Computed values

Cu3NiO6 [Cmmm] by DFT-r2SCAN => density 5.90 g/cc, E_compound − E_competing phases 107 meV/atom, crystal binding energy relative to isolated atoms 3.97 eV atom⁻¹, electronic density of states at the Fermi level N(EF) 0.19 per eV per atom